Simulation summary

At the HSE06 + Boltzmann transport with a constant relaxation time level, MnP-type IrSi (space group Pnma) (r2SCAN structure, axes b < a < c) (remark: the same calculation in r2SCAN missed its lab check on Hall coefficients for a constant mean free path; the lattice has imaginary phonons at 295 K in one or more functionals; so anisotropic that a polycrystal's value can lie far from the mean) shows an ordinary weak-field Hall coefficient at 295 K (negative if electron-like) (field along a) of 5.44 ×10⁻¹⁰ m³/C, an ordinary weak-field Hall coefficient at 295 K (negative if electron-like) (field along b) of 4.48 ×10⁻¹⁰ m³/C, an ordinary weak-field Hall coefficient at 295 K (negative if electron-like) (field along c) of 3.97 ×10⁻¹⁰ m³/C and an ordinary weak-field Hall coefficient at 295 K (negative if electron-like) (averaged over directions) of 4.63 ×10⁻¹⁰ m³/C.
According to PBE0-D3(BJ)//ωB97X-D3(BJ), the gas-phase dissociative electron attachment e⁻ + CF3CH2OCF2CHF2 → CHF2CF2O⁻ + CF3CH2 (parent molecule: 1,1,2,2-tetrafluoroethyl 2,2,2-trifluoroethyl ether) (remark: not checked against measurements) has a thermochemical threshold energy at 0 K of -0.38 eV.
At the r²SCAN+rVV10 level, DMATMS adsorbed on the bare Ti(0001) surface (molecular adsorbate, areal density 0.84 nm⁻²) (remark: this method missed its lab check; the slab's magnetism is unchecked; the slab's magnetism is probably much exaggerated; at best metastable, as a reacted form is lower in r2SCAN+rVV10) shows an adsorption energy (negative if bound) of -0.96 eV.
According to r²SCAN+rVV10, 5-atom molybdenum cluster on the (100) surface of copper (most favorable stacked or standing-up configuration) has a shortest Mo-Mo distance within the cluster of 2.42 Å, a shortest distance to a surface Cu atom of 2.60 Å, a net Bader charge on the cluster of 1.08 e, a net Hirshfeld spin moment on the cluster of 0.0 μB and an adhesion energy against the free cluster frozen in this shape (positive if bound) of 10.84 eV.